Calculated properties

- HfZrO4 in Pc, Ga on Hf's site next to N on O's site, polar orthorhombic phase, Hf and Zr in alternate (001) planes, charge -2, on the O site with 2 Hf at 2.12 to 2.24 Å and 2 Zr at 2.15 to 2.26 Å: r2SCAN Bader charge of one O atom 3.5 Å from the defect center -1.33 e, Bader charge of one O atom 3.6 Å from the defect center -1.35 e, Bader charge of one Zr atom 3.8 Å from the defect center 2.68 e, Bader charge of one Zr atom 4.0 Å from the defect center 2.66 e
- a-In–Ga–Zn–O with cation ratio In:Ga:Zn = 4:1:1, O atom (bonded to 2 In and 1 Ga; 2.68 Å from the defect) at an O vacancy holding two H (charge +2; as one H on metal and a hydroxyl; the missing O was bonded to 3 In and 1 Ga; nearest metals In at 2.2 Å, In at 2.2 Å, In at 2.3 Å, Ga at 2.4 Å and In at 3.1 Å): LAK on r²SCAN geometries (remark: such values missed their lab check; a learned potential made the glass) ¹⁷O quadrupolar coupling constant C_Q 4.98 MHz
- Si₂N₂O in Cmc2₁, P_Si defect, charge 0, spin 1/2, about C1 symmetry, nucleus: P with 1 O at 1.69 Å and 3 N at 1.70 to 1.81 Å, part of the defect and with the most spin: HSE06 (remark: this charge is never the stable one; the isotropic part lacks core polarization) isotropic ³¹P hyperfine coupling constant 3189 MHz, ³¹P anisotropic hyperfine coupling constant b (A∥ = a + 2b) 124 MHz
- zinc-blende SiC, Hf_Si defect, charge state q = 0: r²SCAN + T-matrix and Boltzmann transport (remark: this method missed its lab check) defect density threshold for 10% suppression of κph at T = 300 K 1.5e+18 per cm³, defect density threshold for 50% suppression of κph at T = 300 K 3.8e+19 per cm³